Computed values

ScNiC2(100) slab (space group P4/nmm, tetragonal), film thickness 6.7 Å by PBEsol -> surface energy 2.28 J/m²
ScTa4Fe5 (space group P4/mmm), (110) surface, 4.3 Å film by PBEsol -> surface energy 2.38 J/m²
Hf3C2N(10-10) slab (space group P-3m1, trigonal), film thickness 11.2 Å by vdW-DF-cx (remark: doubtful: it includes the strain energy of another functional's geometry) -> surface energy 4.42 J/m²
Mg2PdSn2(001) slab (space group I41/amd, tetragonal), film thickness 14.7 Å by HSE06 (remark: doubtful: it includes the strain energy of another functional's geometry) -> surface energy 0.80 J/m²
Ba2CrO3F(100) slab (space group P4/nmm, tetragonal), film thickness 7.9 Å by PET-OMat-S (machine-learned potential) -> surface energy 0.75 J/m²
InCu3Au4Sn4(100) slab (space group C2/m, monoclinic), film thickness 13.2 Å by r2SCAN+SOC (remark: doubtful: it includes the strain energy of another functional's geometry) -> surface energy 0.66 J/m²
Ir3Cu4Al3 (space group P2/m), (100) surface, 22.5 Å film by vdW-DF-C09 (remark: doubtful: it includes the strain energy of another functional's geometry) -> surface energy 2.36 J/m²
silicon carbide (SiC) (space group Cm, monoclinic), (010) surface plane, film thickness 4.4 Å by PBEsol -> surface energy 1.19 J/m²; vs experimental value: SiC (phase not stated): mean surface energy 2.8 J/m² (ceramic)